{"compound": "dissociation of C3F6 into CF3CCF2 and F in the gas phase", "system": "parent molecule: hexafluoropropene", "method": "PBE0-D3(BJ)//ωB97X-D3(BJ)", "remark": "not checked against measurements", "dissociation energy at 0 K [eV]": 5.01}
{"compound": "bare ruthenium(0001)", "system": "reaction Ru(tmm)(CO)3 → Ru(tmm)(CO)2* + CO* (Ru(tmm)(CO)3 = tricarbonyl(trimethylenemethane)ruthenium) at a full inhibitor layer of methanethiol (bound by MeSH → CH3S* + ½ H2; 6.3 per nm²), less one molecule per cell,, supercell area 1.57 nm², p_gas = 10 Pa", "method": "transition-state theory on optB88-vdW//r²SCAN+rVV10", "remark": "not checked against measurements; from a constrained structure, not a true saddle; the inhibitors move aside, over an unknown barrier; the top may be a constrained point on the way into the layer; with estimated vibrations", "log10 of the rate constant from the adsorbed state in s⁻¹ at 250 °C": -2.4}